DFT results

## In3Ga2AsBi4 [#44]
DFT (r2SCAN) results
V/N: 33.8 Å³/atom

## Nb2RuNi [P4/mmm]
DFT (PBEsol) results
V/N: 14.6 Å³/atom

## Ba-Ag-In compound Ba2Ag2In [#71]
r2SCAN+SOC results
average DOS within approximately ±0.2 eV of the Fermi level: 0.652 states/eV per atom

## Pt-Ni-Cu-Ru compound Pt2Ni2CuRu3 [#69], +2% biaxial strain in the (001) plane, other dimensions held
DFT (r2SCAN) results
lowest optical phonon frequency at Γ (imaginary shown as negative): 49.11 cm⁻¹

## Rb2Pd3Se4 [Fmmm], on the lattice of Cs2Pd3Se4
DFT (r2SCAN) results
lowest optical phonon frequency at Γ (imaginary shown as negative): 37.91 cm⁻¹

## LiMgCuSn [F-43m], on the lattice of LiMgPtSn
OFR2 results
average DOS within approximately ±0.2 eV of the Fermi level: 0.170 states/eV per atom
mean Fermi speed: 8.061 10⁵ m/s

## barium magnesium hydride (BaMg2H6) [#123]
hybrid DFT (HSE06) results
calculated bandgap energy: 3.49 eV

## Al3GaN3P [#38]
HSE12s results
V/N: 12.6 Å³/atom

## Ta2RhPd [P4/mmm]
DFT (PBEsol) results
V/N: 15.6 Å³/atom

## AlAg2BS4 [#82], -0.75% biaxial strain in the (001) plane
hybrid DFT (HSE06) results
calculated bandgap energy: 3.27 eV

## magnesium arsenide (MgAs2) [#98]
DFT (PBEsol) results
reciprocal of the direction-averaged inverse hole effective mass: 0.242 m_e
polycrystalline shear modulus in the Voigt-Reuss-Hill approximation: 16.22 GPa
VRH-averaged elastic modulus E: 42.99 GPa
C11: 46.02 GPa
C12: 37.16 GPa

## Hf-Zn compound HfZn3 [#221], on the lattice of NbZn3
DFT (PBEsol) results
mean NN distance: 2.737 Å
mean distance between the hafnium site and the 12 closest atoms: 2.737 Å

## Pd-Ag-Zn compound Pd2AgZn [#123]
MACE-MPA-0 (machine-learned potential) results
formation energy from the elements: -0.35 eV/atom

## AgLiZnTe2 [P3m1]
AFQMC results
energy of cohesion: 2.579 eV/atom

## Ga6BAs7 [R3m]
PET-MAD-S 1.6 (machine-learned potential) results
lowest optical phonon frequency at Γ (imaginary shown as negative): 36.80 cm⁻¹

## AuAgCo2Ca2Ge4 [#21]
optB86b-vdW results
remark: not the ground state
total magnetic moment per atom: 0.22 Bohr magnetons per atom

## LaSH [#194]
hybrid DFT (HSE06) results
formation energy from the elements: -1.80 eV/atom

## HfSeTe [#156], at 6 GPa
sX-LDA results
average DOS within approximately ±0.2 eV of the Fermi level: 0.227 states/eV per atom

## Sb2S2Te [#166], +1.5% biaxial strain in the (0001) plane
r2SCAN+D4 results
calculated bandgap energy: 0.79 eV

## Mn3FeAu2C2 [Pm]
PBEsol+DMFT results
highest long-lived on-site d-electron moment in the paramagnetic (PM) phase: 2.575 Bohr magnetons
max. instantaneous d moment: 2.987 Bohr magnetons

## MgMo2O4 [Fd-3m]
PBEsol+DMFT results
highest long-lived on-site d-electron moment in the paramagnetic (PM) phase: 0.448 Bohr magnetons
max. instantaneous d moment: 1.779 Bohr magnetons

## lithium yttrium phosphide (Li3YP2) [#164]
DFT (r2SCAN) results
electron effective mass: 0.33 m_e

## AlGa4N4As [#119], at 20 GPa
r2SCAN-L results
V/N: 11.8 Å³/atom

## K4SiGeP4 [#23], +2% uniaxial strain along [001]
DFT (PBEsol) results
E_strained − E_unstrained: 1.292 meV atom⁻¹
uniaxial normal stress (compression negative): 0.744 GPa